Calculated properties

formula  symmetry  functional  result
Pt4Cu3  I4/mmm  EAM (force field)  isotropic shear modulus μ (Hill approximation) 60.63 GPa; VRH-averaged elastic modulus E 164.8 GPa; elastic tensor component C11 293.0 GPa; elastic tensor component C12 142.6 GPa; elastic tensor component C13 171.4 GPa; elastic tensor component C33 215.0 GPa
C6H5IN2  P-1  DFT-LDA  volume 12 Å³/atom